Calculated properties

crystal & symmetry & system & method & remark & result \\
\hline
Ba2 O6 Sb1 Sc1 & Fm-3m & barium vacancy & r2SCAN with HSE06 band edges & further charges may be stable & number of singly occupied orbitals in the -1 charge state 1; number of singly occupied orbitals in the -2 charge state 0.00 \\
wolframite-type ScNbO4 & P2/c & Sc on Nb's site & r2SCAN with HSE06 band edges & further charges may be stable & number of singly occupied orbitals in the +3 charge state 1; number of singly occupied orbitals in the +2 charge state 0.00; number of singly occupied orbitals in the -1 charge state 1; number of singly occupied orbitals in the -2 charge state 0.00 \\
alpha-NaFeO2-type SrHfN2 & - & carbon dopant on a nitrogen site & r2SCAN with HSE06 band edges & further charges may be stable & number of singly occupied orbitals in the +3 charge state 0.00; number of singly occupied orbitals in the 0 charge state 1; number of singly occupied orbitals in the -1 charge state 0.00 \\
GaAl2As3 & Cc & As on Al's site, site 4a at 0.5 0.08 0.5 & r2SCAN with HSE06 band edges & - & number of singly occupied orbitals in the +2 charge state 0.00; number of singly occupied orbitals in the +1 charge state 1; number of singly occupied orbitals in the 0 charge state 0.00; number of singly occupied orbitals in the -1 charge state 1 \\
stillwellite-type barium borophosphate & - & barium vacancy & r2SCAN with HSE06 band edges & - & number of singly occupied orbitals in the -1 charge state 1; number of singly occupied orbitals in the -2 charge state 0.00 \\
β-Ca3Al2N4 & - & calcium antisite on the aluminum site & r2SCAN with HSE06 band edges & further charges may be stable & number of singly occupied orbitals in the 0 charge state 1; number of singly occupied orbitals in the -1 charge state 0.00 \\
kesterite copper magnesium tin selenide & - & antimony dopant on a tin site & r2SCAN with HSE06 band edges & - & number of singly occupied orbitals in the +1 charge state 0.00; number of singly occupied orbitals in the 0 charge state 1 \\
Be1 Se2 Zn1 & I-42d & zinc antisite on the selenium site & r2SCAN with HSE06 band edges & - & number of singly occupied orbitals in the +2 charge state 0.00; number of singly occupied orbitals in the +1 charge state 1; number of singly occupied orbitals in the 0 charge state 0.00; number of singly occupied orbitals in the -1 charge state 1; number of singly occupied orbitals in the -2 charge state 0.00 \\